An As substitutional on Ge in Mn2Ge (space group P63/mmc) (16.7% As doping) was studied in PBEsol, where its D(E) averaged from about 0.4 eV below to about 0.4 eV above E_F equals 0.967 states/eV per atom, its DOS spin polarization near E_F equals -12.52 %, its total magnetization of the cell equals 22.78 Bohr magnetons and its maximum atom-resolved spin moment equals 2.088 Bohr magnetons. Within r2SCAN, Ni on a lattice site in rhodium (Rh) (space group Fm-3m) (site fraction 1/27) is found to have a D(E) averaged from about 0.4 eV below to about 0.4 eV above E_F of 1.405 states/eV per atom. A Co substitutional on Hf (10-fold site) in Hf3Te2 (space group I4/mmm) (site fraction 1/15) was studied in rVV10, where its D(E) averaged from about 0.4 eV below to about 0.4 eV above E_F equals 0.554 states/eV per atom, its DOS spin polarization near E_F equals -0.35 %, its total magnetization of the cell equals 2.187 Bohr magnetons and its maximum atom-resolved spin moment equals 1.706 Bohr magnetons. Rh2AuIn (space group P4/mmm) was studied in PBEsol, where its D(E) averaged from about 0.4 eV below to about 0.4 eV above E_F equals 0.862 states/eV per atom.